## a-SiO2 (4.1 OH/nm²), reaction O-H* + MoCl5 → O-MoCl4* + HCl at a full inhibitor layer of dichlorodimethylsilane (bound by SiMe2Cl2 + H* → SiC2H6Cl* + HCl; 2.8 per nm²), in-plane cell area 1.45 nm², pressure of the gas 10 Pa
transition-state theory on r2SCAN+rVV10 results
remark: not checked against measurements; one patch of a glass that a learned potential made; the slab has a lower form; with estimated vibrations
base-10 logarithm of the per-site net rate in s⁻¹ at 250 °C, assuming no competing reactions: -9.2
base-10 logarithm of the per-site net rate in s⁻¹ at 400 °C, assuming no competing reactions: -7.6
base-10 logarithm of the per-site net rate in s⁻¹ at 550 °C, assuming no competing reactions: -6.5